Computed values

- GaHg2AgTe4 in I-42m: r2SCAN+rVV10 shear modulus of elasticity 15 GPa, E 41 GPa
- C38-type AlMnGe: r²SCAN shear modulus of elasticity 72 GPa, E 177 GPa
- Ga3Fe2Mn4 in C2/m: r²SCAN shear modulus of elasticity 54 GPa, E 139 GPa
- Pr3GaSe2 in C2/m: r²SCAN shear modulus of elasticity 36 GPa, E 91 GPa
- Bi3Sr7O2 in I4/mmm: r2SCAN+rVV10 shear modulus of elasticity 22 GPa, E 55 GPa
- Zr4HfN4 in C2/m: r²SCAN shear modulus of elasticity 115 GPa, E 294 GPa
- Hf2RhAu3 in P4mm: r²SCAN shear modulus of elasticity 46 GPa, E 127 GPa
- LiMnAsO4 in Pnma: r2SCAN+U shear modulus of elasticity 41 GPa, E 106 GPa